Computed values

Within harmonic transition-state theory on rev-vdW-DF2, HCOOH* dissociation to COOH* + H* on C₂H₅/Ru(101̄5) with 5.9 C₂H₅ species/nm² (1.35 nm² cell) (remark: this method missed its lab check on clean surfaces' barriers; the layer has a lower arrangement that the search missed; the search may have missed a lower arrangement of the layer; any barrier to entering the layer is left out) is found to have a log10(sr) at 300 °C, with sr the reactive sticking coefficient without blocking by the layer of -5.9.